Relaxed structures from a DFT study of interstitial Na at the threading mixed (a+c) dislocation in AlN (P63mc)

They can include metastable forms and reference structures, such as a clean host or a free molecule. Learned potentials proposed many of the starting structures, and made any amorphous part.

The defect in the dipole's cell (Al336N336Na, charge -2, net moment 1 μB), relaxed in r2SCAN:
673
Lattice="18.421 -18.8895 1.8583 18.7425 18.8895 -2.6399 0 0 9.9566" pbc="T T T"
N 22.898 11.657 -1.522
N 16.684 11.801 -1.476
Al 27.477 7.238 -1.368
N 19.829 11.719 -1.409
Al 25.93 9.852 -1.242
Al 13.468 9.976 -1.245
N 21.61 14.384 -1.236
N 18.55 14.47 -1.179
Al 24.434 7.201 -1.062
Al 26.075 4.56 -1.024
Al 15.098 7.231 -1.044
Al 22.87 9.873 -0.983
Al 16.633 9.966 -0.98
Al 24.461 12.521 -0.991
Al 18.25 7.236 -0.903
Al 21.363 7.21 -0.91
Al 19.775 9.918 -0.89
Al 15.173 12.805 -0.878
Al 27.918 1.99 -0.803
Al 16.827 4.535 -0.822
Al 19.954 4.53 -0.783
Al 23.039 4.518 -0.844
Al 21.406 12.581 -0.795
Al 18.296 12.656 -0.781
N 15.428 14.649 -0.848
N 17.407 17.263 -0.84
Al 24.846 1.838 -0.69
Al 34.53 1.076 -0.571
Al 31.379 1.223 -0.639
Al 18.671 1.834 -0.597
Al 21.76 1.825 -0.622
Al 32.856 -1.427 -0.482
Al 29.57 -0.571 -0.477
Al 20.13 15.312 -0.523
Al 17.077 15.43 -0.465
Al 26.629 -0.831 -0.446
N 31.927 4.733 -0.199
Al 18.996 18.063 -0.19
Al 28.398 -3.537 -0.112
Al 9.45 0.457 -0.066
Al 33.422 3.723 -0.025
N 7.091 4.401 -0.02
Al 6.57 0.782 0.074
Al 3.52 0.881 0.1
Al 13.168 -3.675 0.247
Al 30.223 -6.225 0.306
N 8.809 7.061 0.257
N 10.35 9.844 0.349
Al 5.43 3.536 0.4
N 28.993 4.643 0.4
N 10.369 4.252 0.455
N 27.442 7.243 0.514
Al 8.619 3.425 0.595
N 11.95 7.091 0.597
N 25.897 9.876 0.643
Al 11.756 -6.371 0.733
N 8.728 -4.671 0.66
Al 7.175 6.189 0.68
N 13.496 9.932 0.673
N 7.171 -7.281 0.819
Al 30.588 3.872 0.77
N 24.418 7.204 0.825
N 13.673 4.409 0.935
N 26.063 4.546 0.858
N 15.117 7.198 0.872
N 16.663 9.925 0.927
N 22.854 9.887 0.91
N 24.42 12.56 0.897
Al 10.243 -9.021 1.009
Al 10.275 -3.874 1.026
Al 10.352 6.109 1.001
Al 29.023 6.393 0.953
N 18.268 7.214 1
N 21.366 7.204 0.987
N 19.779 9.917 1.012
N 15.159 12.66 1.031
N 27.935 1.938 1.09
N 16.849 4.504 1.087
N 19.972 4.511 1.118
N 23.048 4.505 1.05
Al 11.917 8.959 1.108
Al 27.468 8.998 1.077
N 21.386 12.606 1.103
N 18.3 12.657 1.128
Al 8.739 -6.418 1.231
N 5.848 -4.579 1.198
N 24.864 1.814 1.209
Al 13.501 11.779 1.249
N 32.83 -1.325 1.344
N 34.558 1.175 1.329
N 31.397 1.439 1.254
N 12.501 1.614 1.318
N 15.599 1.771 1.298
N 18.691 1.811 1.305
N 21.779 1.805 1.278
Al 25.986 6.332 1.336
N 26.651 -0.859 1.449
N 29.59 -0.577 1.384
Al 27.646 3.732 1.419
Al 13.55 6.264 1.376
Al 15.064 9.042 1.409
Al 24.406 8.978 1.394
N 20.111 15.356 1.376
N 17.11 15.47 1.439
N 7.817 -1.971 1.518
N 20.496 -0.897 1.505
N 23.574 -0.9 1.473
Al 12.155 3.445 1.519
N 4.77 -1.83 1.64
N 11.319 -1.331 1.637
N 14.341 -0.986 1.632
N 17.419 -0.906 1.555
Al 24.622 3.625 1.643
Al 16.706 6.331 1.571
Al 19.834 6.321 1.625
Al 22.927 6.305 1.552
Al 18.213 9.025 1.568
Al 21.325 8.998 1.563
Al 16.706 11.724 1.591
Al 22.911 11.652 1.567
N 22.329 -14.384 1.725
N 19.202 -3.6 1.734
N 22.275 -3.611 1.686
N 25.364 -3.599 1.704
Al 32.501 -3.16 1.696
N 1.717 -1.76 1.723
Al 15.316 3.595 1.695
Al 21.547 3.616 1.741
Al 19.824 11.706 1.671
N 18.965 18.114 1.702
N 19.221 -14.315 1.764
N 20.897 -6.311 1.849
N 24 -6.332 1.848
Al 7.4 -3.75 1.757
N 28.498 -3.535 1.795
Al 34.461 -0.616 1.82
N 9.422 0.489 1.796
Al 26.473 0.98 1.848
Al 18.445 3.628 1.758
N 33.396 3.822 1.846
Al 21.592 14.366 1.846
Al 15.517 14.493 1.791
N 16.161 -14.247 1.941
N 24.059 -11.752 1.911
N 20.921 -11.681 1.879
N 22.515 -9.026 1.907
N 16.151 -3.621 1.862
Al 31.341 -0.418 1.905
Al 23.363 0.918 1.911
Al 29.54 1.362 1.922
Al 18.55 14.433 1.907
Al 18.876 -17.93 2.013
N 17.829 -11.629 2.003
N 25.646 -9.063 1.991
N 19.408 -8.983 1.96
N 17.817 -6.294 1.96
N 27.124 -6.312 1.954
Al 4.427 -3.639 2.019
N 6.58 0.822 1.963
Al 14.123 0.846 2.001
N 3.542 0.913 1.998
Al 17.187 0.912 1.975
Al 20.269 0.917 1.953
N 13.143 -3.752 2.112
Al 22.07 -1.794 2.145
Al 25.161 -1.771 2.131
Al 28.278 -1.674 2.126
Al 33.053 2.048 2.104
Al 20.739 -15.28 2.248
N 16.331 -8.96 2.152
N 14.762 -6.33 2.199
N 30.285 -6.236 2.226
Al 18.993 -1.789 2.189
Al 11.18 0.526 2.177
Al 20.431 17.097 2.168
Al 17.404 17.199 2.249
N 14.773 -11.576 2.292
Al 20.762 -4.502 2.347
Al 23.847 -4.509 2.333
Al 15.932 -1.812 2.278
Al 9.493 -1.479 2.347
Al 6.371 -1.014 2.305
N 5.454 3.572 2.306
Al 17.676 -15.219 2.351
Al 22.458 -12.62 2.427
Al 17.711 -4.494 2.447
Al 26.96 -4.47 2.399
Al 12.895 -1.963 2.402
Al 3.292 -0.91 2.381
Al 19.365 -12.566 2.478
Al 20.956 -9.902 2.507
Al 24.066 -9.949 2.521
N 13.257 -8.963 2.482
Al 19.372 -7.194 2.517
Al 22.456 -7.22 2.456
Al 25.575 -7.232 2.514
N 8.64 3.437 2.49
Al 17.882 -9.868 2.638
N 11.707 -6.339 2.611
N 30.437 3.695 2.55
N 7.194 6.203 2.586
Al 16.309 -12.519 2.688
N 11.721 -11.59 2.718
Al 27.202 -9.989 2.681
Al 16.326 -7.19 2.706
Al 28.71 -7.198 2.703
Al 14.704 -4.544 2.663
Al 30.087 -4.41 2.703
Al 8.203 1.597 2.659
Al 5.129 1.745 2.68
Al 2.062 1.826 2.709
N 10.151 -3.656 2.795
N 28.964 6.335 2.834
Al 14.832 -9.837 2.916
N 10.197 -8.995 2.89
Al 31.958 4.624 2.887
N 10.398 6.101 2.922
Al 13.284 -7.204 3.035
Al 7.09 4.364 3.044
N 11.937 8.923 3.023
N 27.422 8.966 2.96
Al 13.304 -12.451 3.108
N 8.688 -6.362 3.109
Al 11.703 -4.554 3.124
N 13.483 11.746 3.139
N 25.933 6.295 3.223
Al 11.779 -9.853 3.306
N 27.546 3.646 3.29
N 13.578 6.238 3.286
Al 8.777 7.051 3.319
N 15.085 9.021 3.323
N 24.372 8.959 3.283
N 12.135 3.448 3.411
N 22.89 6.279 3.447
Al 10.319 9.837 3.414
Al 10.257 -7.252 3.48
N 24.557 3.583 3.536
Al 10.397 4.278 3.533
Al 29.135 4.571 3.537
N 16.707 6.307 3.477
N 19.817 6.297 3.525
N 18.226 9.007 3.47
N 21.313 8.986 3.459
N 16.758 11.714 3.474
N 22.901 11.657 3.457
N 7.304 -3.662 3.622
N 32.527 -3.181 3.62
N 15.296 3.567 3.602
N 21.502 3.583 3.641
Al 27.495 7.213 3.609
N 19.841 11.711 3.571
N 34.422 -0.587 3.666
N 31.375 -0.44 3.747
N 18.414 3.597 3.662
Al 11.929 7.106 3.657
Al 25.937 9.844 3.737
Al 13.46 9.931 3.748
N 15.49 14.432 3.74
N 21.605 14.387 3.739
Al 8.848 -4.63 3.778
N 23.308 0.878 3.812
N 26.404 0.928 3.753
N 29.472 1.234 3.782
N 18.557 14.447 3.8
N 18.896 -17.888 3.915
Al 7.22 -7.266 3.917
N 4.372 -3.588 3.909
N 14.097 0.806 3.895
N 17.152 0.875 3.874
N 20.225 0.882 3.853
Al 15.101 7.217 3.941
Al 24.44 7.198 3.917
N 22.028 -1.828 4.045
N 25.125 -1.809 4.032
N 28.251 -1.722 4.024
N 33.048 2.09 3.976
Al 13.647 4.459 3.997
Al 26.088 4.556 3.957
Al 16.656 9.926 4.024
Al 22.873 9.872 3.996
Al 24.464 12.519 3.988
Al 15.153 12.597 4.009
N 20.756 -15.247 4.149
N 18.951 -1.825 4.087
N 11.16 0.553 4.051
Al 23.042 4.517 4.135
Al 18.258 7.223 4.078
Al 21.366 7.207 4.069
Al 19.779 9.91 4.09
N 20.443 17.126 4.069
N 17.377 17.246 4.12
N 17.685 -15.165 4.242
N 20.723 -4.528 4.244
N 23.81 -4.537 4.233
N 15.89 -1.853 4.173
N 9.438 -1.373 4.246
Al 32.834 -1.403 4.156
N 6.32 -0.955 4.206
Al 27.881 1.983 4.227
Al 16.828 4.529 4.158
Al 19.957 4.527 4.196
Al 18.297 12.63 4.213
Al 21.409 12.581 4.185
N 22.465 -12.596 4.328
Al 5.859 -4.601 4.297
N 17.663 -4.525 4.338
N 26.913 -4.503 4.294
N 12.876 -2.021 4.28
N 3.249 -0.857 4.279
Al 31.352 1.35 4.329
Al 24.837 1.837 4.288
N 19.362 -12.539 4.372
N 20.943 -9.893 4.404
N 24.064 -9.948 4.425
N 25.562 -7.252 4.422
N 19.34 -7.204 4.411
N 22.435 -7.231 4.357
Al 12.501 1.687 4.389
Al 15.583 1.806 4.373
Al 18.67 1.832 4.381
Al 21.758 1.824 4.356
N 17.856 -9.858 4.528
N 14.639 -4.582 4.545
Al 26.646 -0.829 4.524
Al 29.644 -0.569 4.465
Al 34.541 1.094 4.462
N 8.156 1.663 4.548
Al 20.123 15.306 4.475
Al 17.059 15.398 4.514
N 16.291 -12.485 4.572
N 27.208 -10.013 4.593
N 28.693 -7.26 4.605
N 16.277 -7.206 4.593
N 30.006 -4.497 4.565
Al 7.76 -2.046 4.62
Al 17.404 -0.88 4.633
Al 20.479 -0.879 4.583
Al 23.559 -0.879 4.551
N 5.095 1.795 4.577
N 2.025 1.872 4.605
Al 17.419 -16.963 4.653
Al 4.735 -1.862 4.72
Al 11.289 -1.21 4.733
Al 14.328 -0.942 4.709
N 31.853 4.694 4.748
Al 22.346 -14.414 4.802
N 14.786 -9.846 4.801
Al 19.19 -3.584 4.815
Al 22.256 -3.596 4.763
Al 25.338 -3.585 4.772
Al 18.955 18.047 4.794
Al 19.256 -14.344 4.851
N 13.224 -7.233 4.918
Al 20.889 -6.301 4.928
Al 23.984 -6.321 4.922
Al 16.149 -3.596 4.949
Al 28.454 -3.532 4.852
Al 9.45 0.457 4.913
Al 16.213 -14.281 5.038
N 13.246 -12.478 4.979
Al 24.051 -11.763 4.982
Al 20.933 -11.693 4.959
Al 19.416 -8.982 5.042
Al 22.509 -9.024 4.982
Al 17.821 -6.285 5.045
Al 27.105 -6.298 5.021
N 11.616 -4.634 4.991
Al 33.399 3.751 4.952
N 7.088 4.397 4.957
Al 17.859 -11.644 5.09
Al 25.627 -9.061 5.058
Al 6.57 0.781 5.053
Al 3.521 0.88 5.08
N 11.729 -9.88 5.187
Al 16.352 -8.966 5.243
Al 30.234 -6.262 5.245
Al 13.168 -3.677 5.226
N 8.802 7.05 5.234
Al 14.78 -6.315 5.296
N 10.329 9.814 5.327
Al 14.815 -11.614 5.395
N 10.199 -7.285 5.359
Al 5.428 3.534 5.378
N 10.364 4.243 5.43
N 29.05 4.555 5.4
N 27.453 7.217 5.485
Al 13.295 -8.983 5.577
N 8.727 -4.674 5.638
Al 32.349 -3.425 5.643
Al 8.616 3.421 5.572
N 11.938 7.068 5.574
N 25.903 9.867 5.62
Al 11.756 -6.374 5.712
Al 7.17 6.183 5.658
N 13.449 9.859 5.658
Al 11.78 -11.63 5.827
N 7.175 -7.286 5.798
N 26.087 4.523 5.84
N 24.428 7.195 5.805
N 15.079 12.379 5.81
Al 30.625 3.691 5.895
N 13.672 4.404 5.914
Al 29.034 6.336 5.915
N 15.117 7.186 5.853
N 16.678 9.89 5.926
N 22.857 9.884 5.888
N 24.42 12.556 5.875
Al 10.248 -9.029 5.991
Al 10.276 -3.877 6.005
N 32.8 -1.549 6.017
N 23.054 4.502 6.029
Al 10.344 6.096 5.979
N 18.275 7.205 5.983
N 21.37 7.203 5.966
N 19.781 9.916 5.991
N 31.233 1.84 6.104
N 27.954 1.868 6.12
N 16.85 4.501 6.067
N 19.976 4.508 6.097
Al 11.89 8.923 6.095
Al 27.473 8.978 6.05
N 21.381 12.603 6.082
N 18.268 12.652 6.117
Al 8.741 -6.422 6.21
N 5.847 -4.58 6.177
N 24.862 1.808 6.189
Al 13.45 11.722 6.191
N 12.499 1.612 6.297
N 15.599 1.769 6.276
N 18.69 1.81 6.283
N 21.778 1.804 6.257
Al 25.998 6.316 6.313
N 26.638 -0.865 6.424
N 29.676 -0.704 6.36
N 34.48 1.115 6.356
Al 27.673 3.682 6.406
Al 13.547 6.258 6.354
Al 15.055 9.038 6.38
Al 24.41 8.972 6.371
N 20.119 15.35 6.366
N 17.171 15.57 6.353
N 7.814 -1.972 6.497
N 17.417 -0.907 6.533
N 20.492 -0.897 6.483
N 23.567 -0.901 6.451
Al 12.154 3.442 6.498
Al 16.707 6.329 6.549
Al 22.931 6.303 6.529
Al 21.326 8.999 6.54
Al 22.908 11.65 6.544
Al 16.63 11.735 6.547
N 17.383 -16.923 6.55
N 4.764 -1.83 6.619
N 11.318 -1.332 6.615
N 14.34 -0.988 6.611
Al 24.629 3.62 6.62
Al 19.838 6.318 6.605
Al 18.219 9.019 6.551
Al 19.805 11.713 6.644
Na 15.266 14.499 6.589
N 22.327 -14.386 6.704
N 19.221 -14.311 6.744
Al 7.4 -3.752 6.736
N 19.197 -3.601 6.712
N 22.26 -3.612 6.663
N 25.322 -3.605 6.675
N 28.345 -3.539 6.735
Al 34.308 -0.742 6.738
Al 15.316 3.594 6.674
Al 18.446 3.627 6.736
Al 21.55 3.615 6.72
N 18.955 18.133 6.687
N 20.892 -6.312 6.828
N 23.99 -6.335 6.828
N 16.148 -3.622 6.84
N 9.42 0.489 6.775
Al 26.463 0.963 6.836
N 33.379 3.843 6.832
Al 21.592 14.362 6.827
N 16.158 -14.237 6.922
N 24.056 -11.755 6.889
N 20.92 -11.681 6.858
N 19.405 -8.983 6.938
N 22.511 -9.028 6.885
N 17.814 -6.295 6.938
N 27.104 -6.321 6.937
N 6.577 0.822 6.941
Al 20.268 0.917 6.931
Al 23.359 0.917 6.89
Al 29.622 1.16 6.851
Al 18.496 14.465 6.867
Al 18.877 -17.937 6.996
N 17.826 -11.627 6.981
N 25.637 -9.071 6.967
Al 4.424 -3.64 6.999
Al 31.258 -1.424 7.044
Al 14.122 0.844 6.979
N 3.533 0.912 6.977
Al 17.186 0.911 6.953
Al 32.951 2.061 7.043
N 16.326 -8.965 7.131
N 30.228 -6.325 7.146
N 13.142 -3.753 7.091
Al 22.063 -1.795 7.122
Al 25.145 -1.779 7.103
Al 28.23 -1.7 7.08
Al 20.422 17.099 7.136
Al 20.737 -15.282 7.227
N 14.759 -6.332 7.178
Al 18.991 -1.79 7.167
Al 11.178 0.525 7.156
Al 17.396 17.192 7.2
Al 17.674 -15.211 7.334
N 14.759 -11.589 7.275
Al 20.753 -4.503 7.326
Al 23.821 -4.514 7.31
N 31.305 -3.354 7.267
Al 15.931 -1.812 7.256
Al 9.492 -1.481 7.325
Al 6.367 -1.014 7.284
N 5.451 3.572 7.284
Al 22.455 -12.622 7.406
Al 22.45 -7.224 7.435
Al 17.707 -4.496 7.425
Al 26.881 -4.483 7.375
Al 29.86 -4.501 7.381
Al 12.893 -1.964 7.381
Al 3.281 -0.912 7.361
Al 19.363 -12.564 7.457
Al 24.06 -9.954 7.498
Al 20.953 -9.903 7.486
N 13.25 -8.967 7.459
Al 19.369 -7.195 7.496
Al 25.56 -7.244 7.489
N 8.637 3.437 7.467
Al 17.879 -9.868 7.617
N 11.705 -6.34 7.59
Al 14.702 -4.545 7.641
Al 8.201 1.597 7.638
N 7.193 6.203 7.566
Al 16.307 -12.514 7.669
N 11.714 -11.599 7.701
Al 27.187 -10.004 7.66
Al 16.323 -7.193 7.684
Al 28.686 -7.235 7.679
Al 5.124 1.745 7.659
Al 2.045 1.819 7.685
N 30.437 3.84 7.684
N 10.15 -3.658 7.773
N 28.936 6.389 7.795
Al 14.824 -9.844 7.893
N 10.197 -9.001 7.869
Al 31.973 4.697 7.895
N 10.398 6.103 7.903
N 27.413 8.982 7.936
Al 13.282 -7.207 8.014
Al 7.089 4.364 8.023
N 11.935 8.933 8.013
Al 13.282 -12.492 8.074
N 8.687 -6.365 8.087
Al 11.701 -4.555 8.103
N 13.475 11.818 8.134
N 25.929 6.299 8.203
Al 11.775 -9.863 8.288
N 27.536 3.65 8.27
N 13.577 6.242 8.265
Al 8.778 7.053 8.299
N 15.075 9.039 8.295
N 24.368 8.961 8.261
N 12.136 3.449 8.39
N 22.886 6.279 8.425
N 21.308 8.99 8.438
Al 10.32 9.845 8.398
Al 10.255 -7.257 8.458
N 24.553 3.581 8.513
Al 10.4 4.282 8.515
Al 29.072 4.657 8.502
N 16.703 6.314 8.455
N 19.812 6.303 8.505
N 18.213 9.031 8.455
N 7.305 -3.663 8.599
N 15.296 3.57 8.58
N 18.412 3.599 8.64
N 21.5 3.584 8.619
Al 11.932 7.115 8.639
N 34.322 -0.663 8.651
N 26.42 0.923 8.737
N 29.533 1.192 8.746
Al 8.848 -4.632 8.756
N 31.35 -0.665 8.773
N 20.226 0.883 8.832
N 23.312 0.879 8.792
N 18.873 -17.902 8.892
Al 7.22 -7.272 8.894
N 4.374 -3.592 8.888
N 14.098 0.807 8.874
N 17.153 0.876 8.852
N 32.999 2.053 8.937
N 22.026 -1.828 9.024
N 25.117 -1.812 9.009
N 28.228 -1.746 8.997
N 11.16 0.554 9.03
Al 13.648 4.463 8.974
N 20.75 -15.252 9.126
N 18.95 -1.824 9.066
N 17.671 -15.182 9.223
N 20.72 -4.528 9.223
N 23.801 -4.538 9.214
Al 31.293 -3.417 9.176
N 15.891 -1.852 9.151
N 9.438 -1.374 9.224
N 6.319 -0.956 9.184
N 22.463 -12.599 9.306
N 22.433 -7.233 9.336
Al 5.861 -4.604 9.274
N 17.663 -4.524 9.317
N 26.886 -4.51 9.288
N 29.874 -4.54 9.331
N 12.877 -2.019 9.258
N 3.247 -0.856 9.257
N 19.36 -12.544 9.35
N 24.063 -9.95 9.404
N 20.942 -9.896 9.383
N 25.556 -7.259 9.399
N 19.34 -7.204 9.39
Al 12.501 1.688 9.367
Al 15.584 1.808 9.351
N 17.858 -9.858 9.507
N 14.64 -4.579 9.523
Al 23.555 -0.879 9.531
N 8.156 1.664 9.527
Al 17.376 -16.992 9.622
N 16.295 -12.482 9.553
N 27.208 -10.01 9.575
N 16.28 -7.201 9.571
N 28.699 -7.245 9.599
Al 7.76 -2.046 9.597
Al 17.404 -0.879 9.612
Al 20.478 -0.878 9.562
N 5.095 1.796 9.555
N 2.024 1.875 9.582
Al 22.251 -3.596 9.744
Al 4.733 -1.863 9.696
Al 11.29 -1.21 9.711
Al 14.329 -0.94 9.687
Al 19.247 -14.353 9.827
Al 22.341 -14.417 9.78
N 14.791 -9.83 9.776
Al 19.189 -3.583 9.794
Al 25.32 -3.583 9.761
Al 20.932 -11.696 9.938
N 13.225 -7.227 9.896
Al 20.889 -6.301 9.907
Al 23.981 -6.323 9.901
Al 16.15 -3.595 9.927
Al 16.209 -14.282 10.013
N 13.254 -12.437 9.951
Al 24.05 -11.764 9.961
Al 25.625 -9.064 10.039
Al 19.418 -8.982 10.021
Al 22.508 -9.026 9.961
Al 17.822 -6.282 10.023
Al 27.092 -6.307 10.002
N 11.616 -4.631 9.969
Al 17.862 -11.643 10.069
N 11.728 -9.863 10.167
Al 16.357 -8.959 10.22
N 10.197 -7.279 10.337
Al 14.782 -6.312 10.273
Al 14.823 -11.594 10.364
Al 13.297 -8.976 10.555
Al 11.772 -11.615 10.793
N 17.371 -16.935 11.513
